Computed values

crystal & space group & system & functional & result & lab value \\
\hline
Ca₃SiO₄Br₂ & #2 & - & DFT-HSE06 & calculated direct band gap 5.85 eV; calculated band gap with SOC 5.79 eV & - \\
Ca11Bi2O11 & I4/mmm & - & rev-vdW-DF2 & atomic volume 15.3 Å^3/atom & - \\
GaV₂C & #194 & - & DFT-r2SCAN & density 6.48 g/cm3; signed distance to the hull of all other phases (positive above) -58 meV atom⁻¹; energy of cohesion 5.54 eV per atom; DOS at EF 0.58 per eV per atom & density 6.39 g/cm³ (theoretical density from lattice parameters) \\
2H-TaS₂ & - & - & DFT-r2SCAN & minimum plasma energy over polarizations 1.19 eV; intermediate principal plasma energy normalized to the largest 1; flat-surface solar absorptance 70 %; visible light transmission (VLT) at 10 nm film thickness 73 %; LSPR quality factor −ε′/ε″ (λ = 633 nm) 0.00; R(633 nm) 21 % & - \\
half-Heusler SnPtZr & - & temperature: 300 & Boltzmann equation in r²SCAN & r²SCAN-calculated mean κph at 300 K 16.7 W/(m·K); lowest principal lattice thermal conductivity at 300 K from the phonon Boltzmann equation with r2SCAN force constants 16.74 W/(m·K); ratio of maximum to minimum directional lattice thermal conductivity at 300 K from the Boltzmann transport equation with the r2SCAN functional 1.00; mean fractional phonon linewidth at T = 300 K from r²SCAN Boltzmann transport calculations 0.35 %; r2SCAN BTE coherent share of κ_lat at 300 K 0.39 % & - \\
Pt₂CuSrO₆ & #65 & - & r²SCAN+U & total magnetic moment per atom 0.00 μB per atom & - \\
InSb₃S₆ & #36 & - & MPB, on r²SCAN with the gap of HSE06 & shortest anomalous-dispersion wavelength λ_min of a waveguide 807 nm & - \\
Ga12O17F & Cm & - & DFT-r2SCAN & atomic volume 10.8 Å^3/atom & - \\
CdLi₃ & #221 & (221)-oriented surface & DFT-r2SCAN & WF 3.02 eV & - \\
RhTc & #51 & - & DFT-r2SCAN & density 12.07 g/cm3; signed distance to the hull of all other phases (positive above) -27 meV atom⁻¹; energy of cohesion 6.05 eV per atom; DOS at EF 0.62 per eV per atom & - \\
As4S4 & I-42m & - & r²SCAN+rVV10 & total magnetic moment per atom 0.00 μB per atom & - \\
CoZn₃Te₄ & #215 & - & r²SCAN+rVV10 & atomic volume 27.6 Å^3/atom & - \\
CrYTeO₆ & #163 & - & r²SCAN+U & ΔEf -2.41 eV per atom & - \\
TiGaAcBaO₆ & #216 & - & r²SCANh & calculated direct band gap 4.48 eV; calculated band gap with SOC 4.44 eV; density 7.73 g/cm3; signed distance to the hull of all other phases (positive above) 4 meV atom⁻¹ & - \\
InPt₂As & #187 & (21-30)-oriented surface & r²SCAN+rVV10 & surface energy per unit area 1.28 J m-2 & - \\
LaPbNaTe₃ & #44 & temperature: 600, bands: hse06, carriers: holes, doping: 19 & AMSET without the carriers' screening of phonons (r²SCAN's bands fitted to HSE06's, with spin-orbit coupling) & p-type carrier mobility at 600 K computed with AMSET 12 cm²/(V s); μh (AMSET, 600 K, second-best axis) 5 cm²/(V s); polar optical phonon (POP) fraction of intrinsic hole scattering at 600 K 97 %; Fröhlich scattering rate for holes in the pristine material at 600 K 284.6 per ps; hole drift mobility μ computed using AMSET at a carrier density of 10¹⁹ cm⁻³ and 600 K 12 cm²/(V s); p-type conductivity at p = 10¹⁹ cm⁻³ and 600 K (AMSET) 19 S/cm & - \\
CdBiTeI₃ & #156 & temperature: 300 & Boltzmann equation in r²SCAN+rVV10 & directionally averaged lattice thermal conductivity κL at 300 K from the r2SCAN phonon BTE 1.14 W/(m·K); lowest principal lattice thermal conductivity at 300 K from the phonon Boltzmann equation with r2SCAN force constants 0.35 W/(m·K); ratio of maximum to minimum directional lattice thermal conductivity at 300 K from the Boltzmann transport equation with the r2SCAN functional 4.42; mean fractional phonon linewidth at T = 300 K from r²SCAN Boltzmann transport calculations 4.59 %; r2SCAN BTE coherent share of κ_lat at 300 K 6.73 % & - \\
MnAs₂ & #24 & - & DFT-r2SCAN & total magnetic moment per atom 0.00 μB per atom & - \\
Al₃Be₂BS₈ & #5 & - & DFT-r2SCAN & ΔEf -1.06 eV per atom & - \\
Cu3HfTa3O11 & Cc & temperature: 300 & Boltzmann equation in r²SCAN+U & mean phonon thermal conductivity κph at 300 K calculated using r2SCAN with a Hubbard U correction 1.53 W/(m·K); lowest directional κL at 300 K (r2SCAN+U, phonon BTE) 1.31 W/(m·K); lattice thermal conductivity anisotropy κ_max/κ_min at 300 K (r2SCAN+U, BTE) 1.35; mean fractional phonon linewidth ⟨Γ/ω⟩ at T = 300 K from r²SCAN+U 4.8 %; coherence fraction κC/κL at 300 K (r2SCAN+U, BTE) 42.62 % & - \\
Ir₃TiO₈ & #71 & - & DFT-r2SCAN & compression modulus 281 GPa & - \\
Li2CdGeO4 & Pmn21 & - & DFT-HSE06 & ΔEf -1.83 eV per atom & - \\
RuSr₃O₅ & #123 & - & DFT-r2SCAN & shear modulus μ 71 GPa; Young's modulus E 181 GPa & - \\
In₃MgN₄ & #215 & - & r²SCAN+rVV10 & calculated band gap 0.00 eV & - \\
CrLiN₂ & #122 & - & SCAN & largest site-resolved magnetic moment 1.01 μB; spontaneous magnetization 0.27 T; absolute DOS spin polarization at EF 100 %; energy gain of the FM state over the most stable alternative spin configuration 70 meV per magnetic atom & - \\
Sn₄Fe₆Tb & #166 & (11-20)-oriented surface & DFT-r2SCAN & WF 4.05 eV & - \\
Mg₂AlO₅B & #10 & - & DFT-r2SCAN & total magnetic moment per atom 0.00 μB per atom & - \\
Ag₄AsSe₄I & #82 & - & DFT-r2SCAN & density 6.00 g/cm3; signed distance to the hull of all other phases (positive above) 13 meV atom⁻¹; energy of cohesion 2.73 eV per atom & - \\
Zn3Te2S & P21 & (20-1) surface & DFT-r2SCAN & surface energy per unit area 0.28 J m-2 & - \\
WSc₂C₂N & #194 & - & DFT-r2SCAN & atomic volume 11.1 Å^3/atom & - \\
V₂C & #164 & (01-12)-oriented surface & DFT-r2SCAN & surface energy per unit area 2.90 J m-2 & - \\
Ta₂YbO₆ & #62 & - & DFT-HSE06 & calculated direct band gap 0.94 eV & - \\